Calculated properties

Crystal; Symmetry; Case; Theory; Remark; Result
hexagonal SiC; P63mc, No. 186; As on C's site at the single Shockley stacking fault (3,1) on (0001), 4H polytype, Zhdanov numbers counted towards the Si face, charge +1, relative to its cubic site in the bulk on the polar fault's lower-energy side; HSE06 on r2SCAN geometries (VASP); "not checked against measurements; uncertain by about 0.005 eV from the potential step across the fault"; "site energy (0.9 Å from the fault's middle towards the cation face, in cubic stacking) 0.113 eV; site energy (1.6 Å from the fault's middle towards the anion face, in cubic stacking) 0.007 eV; site energy (4.1 Å from the fault's middle towards the anion face, in hexagonal stacking) 0.016 eV"
cubic Ge; Fd-3m, No. 227; P on Ge's site at the intrinsic stacking fault on (111), charge 0, with its carrier, as in a heavily doped crystal, relative to its site in the bulk; PBEsol on rescaled r2SCAN geometries (VASP); not checked against measurements; "site energy (0.4 Å from the fault's middle, in hexagonal stacking) -0.031 eV; site energy (2.9 Å from the fault's middle, in hexagonal stacking) -0.016 eV"